Calculated properties

orthorhombic Si$_2$ON$_2$ in Cmc2$_1$, hydrogen incorporated on the oxygen sublattice | DD-RSH-CAM | shortest H–Si bond length, q = +1: 1.72 Å | H dopant offset from the lattice site at q = +1: 0.14 Å | shortest H–Si bond length, q = 0: 1.71 Å | H dopant offset from the lattice site at q = 0: 0.05 Å | shortest H–Si bond length, q = -1: 1.56 Å | H dopant offset from the lattice site at q = -1: 1.61 Å